DFT results

Formula; System; Theory; Remark; Thermodynamic energy threshold E_thr at 0 K [eV]
gas-phase ion-pair formation e⁻ + AlCpH2 → AlCpH⁺ + H⁻ + e⁻; -; PBE0-D3(BJ)//ωB97X-D3(BJ); not checked against measurements; 7.98
electron-attachment-induced NH3 loss from gas-phase TaCl5(NH3) giving TaCl5⁻; -; B2GP-PLYP-D3(BJ)//ωB97X-D3(BJ); not checked against measurements; -1.23
ionizing electron–Ru(CO)3(N2) collision in the gas phase that yields the Ru(CO)3 cation, a neutral N2 fragment and 2 free electrons; -; PBE0-D3(BJ)//ωB97X-D3(BJ); not checked against measurements; 8.40
SnI3⁺ formation from gas-phase SnBrI3 (e⁻ + SnBrI3 → SnI3⁺ + Br + 2e⁻); -; B2GP-PLYP-D3(BJ)//ωB97X-D3(BJ); not checked against measurements; 10.48
gas-phase dissociative electron attachment e⁻ + Ru(PhEt)(cod) → Ru(PhEt)⁻ + cod; PhEt: ethylbenzene, cod: 1,5-cyclooctadiene; r2SCAN-D4//ωB97X-D3(BJ); not checked against measurements; 3.24
the gas-phase ion-pair formation e⁻ + SnHCl → SnH⁺ + Cl⁻ + e⁻; -; CCSD(T)//ωB97X-D3(BJ); not checked against measurements; 7.59
gas-phase dissociative ionization e⁻ + SiCl2(NEtMe) → SiCl(NEtMe)⁺ + Cl + 2 e⁻; -; B2GP-PLYP-D3(BJ)//ωB97X-D3(BJ); not checked against measurements; 11.00
the gas-phase dissociative ionization e⁻ + CFBr2 → CFBr + Br⁺ + 2 e⁻; -; PBE0-D3(BJ)//ωB97X-D3(BJ); not checked against measurements; 13.93
gas-phase dissociative ionization e⁻ + GaMe(PH3) → GaMe⁺ + PH3 + 2 e⁻; -; CCSD(T)//ωB97X-D3(BJ); not checked against measurements; 7.98
the gas-phase dissociative electron attachment e⁻ + EtCOMe → CH3C(O)CH2 + CH3⁻; parent molecule: 2-butanone; ωB97M-V//ωB97X-D3(BJ); not checked against measurements; 3.53
the gas-phase dissociative electron attachment e⁻ + Si(allyl)Me3 → Si(allyl)Me2 + CH3⁻; -; r2SCAN-D4//ωB97X-D3(BJ); not checked against measurements; 3.60
gas-phase reaction e + ReO2F3 → ReO2F2 + F⁺ + 2e; -; PBE0-D3(BJ)//ωB97X-D3(BJ); not checked against measurements; 21.48
the gas-phase dissociative electron attachment e⁻ + TiClBr3 → TiBr3⁻ + Cl; -; PBE0-D3(BJ)//ωB97X-D3(BJ); not checked against measurements; 1.55
e + GeH2(pyridine) → GeH2⁻ + pyridine (dissociative attachment, gas phase); py: pyridine; B2GP-PLYP-D3(BJ)//ωB97X-D3(BJ); not checked against measurements; 0.09
gas-phase reaction e + RuI2(CO) → RuI(CO) + I⁺ + 2e; -; r2SCAN-D4//ωB97X-D3(BJ); "not checked against measurements; includes a large, rough spin-orbit shift; a ground state's spin is unsure"; 13.10
gas-phase dissociative electron attachment e⁻ + SiHMeCl2 → SiHMeCl + Cl⁻; -; B2GP-PLYP-D3(BJ)//ωB97X-D3(BJ); not checked against measurements; 1.27
ionizing electron–ZnH(OH) collision in the gas phase that yields the ZnH cation, a neutral OH fragment and 2 free electrons; -; PBE0-D3(BJ)//ωB97X-D3(BJ); not checked against measurements; 12.11
the gas-phase dissociative ionization e⁻ + BF3 → BF2 + F⁺ + 2 e⁻; -; B2GP-PLYP-D3(BJ)//ωB97X-D3(BJ); not checked against measurements; 24.61
gas-phase dissociative ionization e⁻ + GaMe2(Me-amd) → GaMe(Me-amd)⁺ + CH3 + 2 e⁻; Me-amd: N,N'-dimethylacetamidinato; ωB97M-V//ωB97X-D3(BJ); not checked against measurements; 8.42
ReCl2⁻ + O dissociation channel of electron attachment to an isolated ReOCl2 molecule; -; r2SCAN-D4//ωB97X-D3(BJ); not checked against measurements; 4.84
the gas-phase dissociative ionization e⁻ + CoF(CO)2 → Co(CO)2 + F⁺ + 2 e⁻; -; B2GP-PLYP-D3(BJ)//ωB97X-D3(BJ); "not checked against measurements; the double hybrid and the other functionals disagree; spin-contaminated"; 20.92
the gas-phase dissociative electron attachment e⁻ + c-C4H7F → C4H7 (SMILES [CH]1CCC1) + F⁻; parent molecule: fluorocyclobutane; B2GP-PLYP-D3(BJ)//ωB97X-D3(BJ); not checked against measurements; 1.53
V(NH2)⁺ formation from gas-phase VO(NH2) (e⁻ + VO(NH2) → V(NH2)⁺ + O + 2e⁻); -; ωB97M-V//ωB97X-D3(BJ); "not checked against measurements; unsure, as CCSD(T) disagrees"; 12.64
gas-phase dissociative electron attachment e⁻ + Si(CH2SiMe3)F3 → SiF3 + CH2SiMe3⁻; -; r2SCAN-D4//ωB97X-D3(BJ); not checked against measurements; 3.43
electron-attachment-induced NH2 loss from gas-phase AsH(NH2) giving AsH⁻; -; PBE0-D3(BJ)//ωB97X-D3(BJ); not checked against measurements; 1.71
the gas-phase dissociative ionization e⁻ + GeF2Cl2 → GeF2Cl + Cl⁺ + 2 e⁻; -; r2SCAN-D4//ωB97X-D3(BJ); not checked against measurements; 16.88
gas-phase dissociative electron attachment e⁻ + Nb(vinyl)F4 → NbF4⁻ + C2H3; -; r2SCAN-D4//ωB97X-D3(BJ); not checked against measurements; 1.39
the gas-phase ion-pair formation e⁻ + SnMe(vinyl) → Sn(vinyl)⁺ + CH3⁻ + e⁻; -; PBE0-D3(BJ)//ωB97X-D3(BJ); not checked against measurements; 9.14
GeHF⁻ + Cl dissociation channel of electron attachment to an isolated GeHFCl molecule; -; B2GP-PLYP-D3(BJ)//ωB97X-D3(BJ); not checked against measurements; 1.66
gas-phase dissociative ionization e⁻ + HfMe(NMe2) → HfMe⁺ + NMe2 + 2 e⁻; -; PBE0-D3(BJ)//ωB97X-D3(BJ); "not checked against measurements; the spin-orbit correction may lower a closed shell slightly too much"; 10.23
the gas-phase dissociative electron attachment e⁻ + RuH2(CO)4 → RuH2(CO)3⁻ + CO; -; PBE0-D3(BJ)//ωB97X-D3(BJ); not checked against measurements; -0.08
gas-phase reaction e + RuOBr4 → RuBr4 + O⁺ + 2e; -; r2SCAN-D4//ωB97X-D3(BJ); not checked against measurements; 17.33